{"compound": "Al8ZnNi6", "space_group": "R-3", "system": "neutral O_i defect, calculated in a cell of 60 atoms", "method": "SOGGA", "remark": "doubtful", "DOS within ~0.4 eV of EF [states/eV per atom]": 0.339}
{"compound": "Ta2Ba3NaO9", "space_group": "P-3m1", "system": "neutral V_O defect (next to 1 Ta), calculated in a cell of 45 atoms", "method": "v2-sregTM", "DOS within ~0.4 eV of EF [states/eV per atom]": 0.514}
{"compound": "HfAu6In", "space_group": "C2/m", "system": "neutral Au-on-In antisite, 32-atom cell", "method": "DFT (PBEsol)", "DOS within ~0.4 eV of EF [states/eV per atom]": 0.302}
{"compound": "ScAuIn5", "space_group": "P4/mmm", "method": "HSE06 hybrid DFT", "DOS within ~0.4 eV of EF [states/eV per atom]": 0.372}
{"compound": "Ta4AlSi", "space_group": "I422", "system": "Mo substituting for Ta, 1 in 16", "method": "DFT (PBEsol)", "DOS within ~0.4 eV of EF [states/eV per atom]": 0.637}
{"compound": "Ni2CoW3Ti6", "space_group": "Cmmm", "method": "DFT-LDA", "DOS within ~0.4 eV of EF [states/eV per atom]": 0.931}
{"compound": "Ti5Ga2N3", "space_group": "R-3m", "method": "DFT-LDA", "DOS within ~0.4 eV of EF [states/eV per atom]": 0.473}
{"compound": "ZnMoTa2", "space_group": "P4/mmm", "system": "neutral V_Zn defect, calculated in a cell of 32 atoms", "method": "vdW-DF2", "DOS within ~0.4 eV of EF [states/eV per atom]": 0.576}
{"compound": "AgMgCa2Sr2", "space_group": "P-1", "method": "r2SCAN meta-GGA", "DOS within ~0.4 eV of EF [states/eV per atom]": 0.910}
{"compound": "BaMgCu2Si2", "space_group": "P-3m1", "system": "Zn substituting for Cu, 12.5% Zn", "method": "mTASK", "DOS within ~0.4 eV of EF [states/eV per atom]": 0.353}
{"compound": "Heusler-type trimanganese silicide", "system": "Na_Si defect, 1 out of 8", "method": "DFT (PBEsol)", "remark": "doubtful", "DOS within ~0.4 eV of EF [states/eV per atom]": 0.957, "DOS spin polarization near EF [%]": 70.22, "net spin magnetization integrated over the cell [μB]": 5.272, "largest local magnetic moment (spin contribution) [μB]": 2.336}
{"compound": "Sn3InAg12", "space_group": "P4/mmm", "system": "neutral V_Ag defect (site 4 of 5), calculated in a cell of 32 atoms", "method": "MS-PBEl", "DOS within ~0.4 eV of EF [states/eV per atom]": 0.329}
{"compound": "YPd2Bi", "space_group": "P4/mmm", "method": "DFT (PBEsol)", "DOS within ~0.4 eV of EF [states/eV per atom]": 0.517}
{"compound": "Al2ZnAu4La", "space_group": "R-3m", "system": "neutral Al_Au defect (4-fold site), calculated in a cell of 32 atoms", "method": "HLE17", "DOS within ~0.4 eV of EF [states/eV per atom]": 0.849}
{"compound": "Ag2GeSSe2", "space_group": "Cmc21", "method": "DFT-LDA", "DOS within ~0.4 eV of EF [states/eV per atom]": 0.154}
{"compound": "SrCuNiP2", "space_group": "I-4m2", "system": "Ag substituting for Ni, 1 in 5", "method": "DFT (PBEsol)", "DOS within ~0.4 eV of EF [states/eV per atom]": 0.280}
{"compound": "Pt2S2SeTe", "space_group": "P2/m", "system": "neutral S_Te defect, calculated in a cell of 24 atoms", "method": "HSE03", "DOS within ~0.4 eV of EF [states/eV per atom]": 0.064}
{"compound": "Ag2V3SbS6", "space_group": "P-62m", "system": "neutral Va_V defect, calculated in a cell of 36 atoms", "method": "r2SCAN+D3(BJ)-ATM", "DOS within ~0.4 eV of EF [states/eV per atom]": 0.487}
{"compound": "Y2Pd4GaSn3", "space_group": "P-4m2", "method": "HISS", "DOS within ~0.4 eV of EF [states/eV per atom]": 0.388}
{"compound": "Ti6NbZrSi8", "space_group": "P2/m", "system": "neutral V_Ti defect (site 3 of 4), calculated in a cell of 32 atoms", "method": "HSE06 hybrid DFT", "DOS within ~0.4 eV of EF [states/eV per atom]": 0.430}
{"compound": "Al4Fe8U", "space_group": "C2/m", "system": "Sn_Al defect, 1 out of 8", "method": "DFT-LDA", "remark": "doubtful", "DOS within ~0.4 eV of EF [states/eV per atom]": 1.234, "DOS spin polarization near EF [%]": -21.40, "net spin magnetization integrated over the cell [μB]": 20.66, "largest local magnetic moment (spin contribution) [μB]": 1.682}
{"compound": "Ga4Au2Sc3", "space_group": "C2/m", "method": "BEEF-vdW", "DOS within ~0.4 eV of EF [states/eV per atom]": 0.528}
{"compound": "InAgZr2", "space_group": "P4/mmm", "system": "Cd_Ag defect, 1 out of 8", "method": "r2SCAN+SOC", "DOS within ~0.4 eV of EF [states/eV per atom]": 0.766}
{"compound": "V2FeIr9", "space_group": "P4/mmm", "method": "BEEF-vdW", "remark": "not the ground state", "DOS within ~0.4 eV of EF [states/eV per atom]": 0.771, "DOS spin polarization near EF [%]": 4.06, "largest local magnetic moment (spin contribution) [μB]": 2.786}